Computed values

formula & system & theory & remark & characteristic distance from Co to its nearest Co neighbour [Å] & representative nearest-Ta distance for Co atoms [Å] & characteristic distance from Ta to its nearest Ta neighbour [Å] \\
\hline
amorphous-phase Co$_{50}$Ta$_{50}$ & melt-quenched, collinear ferromagnetic initialisation & DFT (PBEsol) & a learned potential made the glass & 2.39 & 2.42 & 2.82 \\